the reaction CH2C(C)CH* → CH2CC* + CH* on Ru(10-11)
functional: rev-vdW-DF2
d_TS(C–C) of the breaking bond: 1.98 Å
magnitude of the imaginary vibrational wavenumber at the saddle point, slab kept rigid: 381 1/cm
net atomic Bader charges summed over the adsorbate in the transition state: -1.10 e
ΔE_ZPE‡ for the forward reaction: -0.07 eV